DFT results

rev-vdW-DF2 run on CF3 on O/Rh(111) at an O precoverage of 6.0 atoms/nm², slab area 1.01 × 10⁻¹⁴ cm² per cell finished: shortest bond from adsorbate C to surface Rh = 2.05 Å, F-C bond length within the adsorbate = 1.36 Å
rev-vdW-DF2 run on Cp adsorbed on Al/Rh-terminated RhAl(110) finished: shortest bond from adsorbate C to surface Rh = 2.25 Å, longest C-C bond length within the adsorbate = 1.47 Å